{"compound": "gaseous Hacac", "system": "10 Pa in 100 Pa of N2, Hacac: acetylacetone (enol)", "method": "unimolecular rate theory on CCSD(T)//PBE0-D3(BJ)", "remark": "the same calculation in ωB97M-V missed its lab check on main-group rates; faster routes may be missing", "upper-limit log10 k_tot (k_tot in s⁻¹), single-step unimolecular dissociation, all channels, 100 °C": -33.3, "upper-limit log10 k_tot (k_tot in s⁻¹), single-step unimolecular dissociation, all channels, 200 °C": -22.3, "upper-limit log10 k_tot (k_tot in s⁻¹), single-step unimolecular dissociation, all channels, 300 °C": -15.2, "upper-limit log10 k_tot (k_tot in s⁻¹), single-step unimolecular dissociation, all channels, 400 °C": -10.1, "conservative (lower-bound) decomposition temperature, total one-step unimolecular rate of 0.01 s⁻¹ [°C]": 665}
{"compound": "gaseous WOF2", "system": "10 Pa in 100 Pa of N2", "method": "unimolecular rate theory on ωB97M(2)//PBE0-D3(BJ)", "remark": "the same calculation in ωB97M-V missed its lab check on main-group rates; the fastest channel needs a change of spin, so may be far slower", "upper-limit log10 k_tot (k_tot in s⁻¹), single-step unimolecular dissociation, all channels, 100 °C": -67.6, "upper-limit log10 k_tot (k_tot in s⁻¹), single-step unimolecular dissociation, all channels, 200 °C": -50.5, "upper-limit log10 k_tot (k_tot in s⁻¹), single-step unimolecular dissociation, all channels, 300 °C": -39.4, "upper-limit log10 k_tot (k_tot in s⁻¹), single-step unimolecular dissociation, all channels, 400 °C": -31.7}
{"compound": "gaseous RhCp(CO)2", "system": "10 Pa in 100 Pa of N2", "method": "unimolecular rate theory on PBE0-D3(BJ)", "remark": "the same calculation in ωB97M-V missed its lab check on main-group rates; a ground state's spin is unsure", "upper-limit log10 k_tot (k_tot in s⁻¹), single-step unimolecular dissociation, all channels, 100 °C": -15.4, "upper-limit log10 k_tot (k_tot in s⁻¹), single-step unimolecular dissociation, all channels, 200 °C": -8.3, "upper-limit log10 k_tot (k_tot in s⁻¹), single-step unimolecular dissociation, all channels, 300 °C": -3.7, "upper-limit log10 k_tot (k_tot in s⁻¹), single-step unimolecular dissociation, all channels, 400 °C": -0.5, "conservative (lower-bound) decomposition temperature, total one-step unimolecular rate of 0.01 s⁻¹ [°C]": 350}
{"compound": "gaseous HF", "system": "10 Pa in 100 Pa of N2", "method": "unimolecular rate theory on r2SCAN-D4//PBE0-D3(BJ)", "remark": "the same calculation in ωB97M-V missed its lab check on main-group rates", "upper-limit log10 k_tot (k_tot in s⁻¹), single-step unimolecular dissociation, all channels, 100 °C": -70.2, "upper-limit log10 k_tot (k_tot in s⁻¹), single-step unimolecular dissociation, all channels, 200 °C": -53.9, "upper-limit log10 k_tot (k_tot in s⁻¹), single-step unimolecular dissociation, all channels, 300 °C": -43.3, "upper-limit log10 k_tot (k_tot in s⁻¹), single-step unimolecular dissociation, all channels, 400 °C": -35.9}